| compound | case | method | remark | result |
|---|---|---|---|---|
| V adatom on free-standing O-doped 1H-MoTe2 monolayer (one upper-face Te replaced by O) | adatom arriving from the upper side, at its relaxed position | r²SCAN+rVV10 | - | Bader charge of V 0.98 e; Hirshfeld moment of V 3.01 μB; net spin moment 3 μB; shortest V-O distance 1.94 Å; shortest V-Te distance 2.68 Å; shortest V-Mo distance 2.75 Å |
| V substituting for Ru in amorphous Ru50Zr50 | mean across local environments, one per site | r2SCAN meta-GGA | a learned potential made the glass | Bader charge of V 0.29 e; Bader volume of V 14.7 Å³; magnetic moment of V 0.9 μB; distance from V to its nearest atom 2.36 Å |
| vanadium interstitial in amorphous Ti47N33O20 | inserted into the largest voids, then relaxed, average over sites | r2SCAN meta-GGA | a learned potential made the glass | Bader charge of V (at the easiest hop's saddle) 1.30 e; Bader volume of V (at the easiest hop's saddle) 10.9 Å³; magnetic moment of V (at the easiest hop's saddle) 1.70 μB; distance from V to its nearest atom (at the easiest hop's saddle) 1.96 Å |